{"formula": "orthorhombic Cr1 Cu1 F4 Mn2 O4", "sg": "Immm, orthorhombic", "xc": "HSEsol", "remark": "doubtful: it includes the strain energy of another functional's geometry", "energy of mixing from CuMnO2F2 and CrMnO2F2 in the Cmmm structure [meV/atom]": 14.44}